Calculated properties

[DFT (PBE)] anatase-type ZrO2 in I41/amd, (100) surface, 8.1 Å film: surface energy = 0.8 J/m2 [lab value: ZrO2 (phase not stated): mean surface energy = 0.6 J/m²]
[DFT-LDA] Rh, (001) surface plane, 23.0 Å slab (remark: doubtful: it includes the strain energy of another functional's geometry): surface energy = 3.0 J/m2
[r2SCAN meta-GGA] Cu2Sb-type MnAlGe in P4/nmm, (100) surface, 7.7 Å film (remark: doubtful: it includes the strain energy of another functional's geometry): surface energy = 1.3 J/m2
[DFT (PBE)] AgAuCd₂Sb₂ in R3m, (112̄0) surface plane, 9.4 Å slab: surface energy = 0.4 J/m2